Calculated properties

We ran DFT-HSE06 on wurtzite AlN alloyed with Mg and V at 16.7% and 8.33% of the cation sites, respectively (zero stress, one Al₃₆Mg₈V₄N₄₈ special quasirandom structure (SQS), single-domain) (remark: the same calculation in r2SCAN+rVV10 missed its lab check) and found that its piezoelectric constant d33 is 7.3 pm/V, its piezoelectric constant d31 is -2.8 pm/V, its piezoelectric constant d15 is -2.3 pm/V and its piezoelectric constant d33,f of a clamped film (along c) is 5.24 pm/V.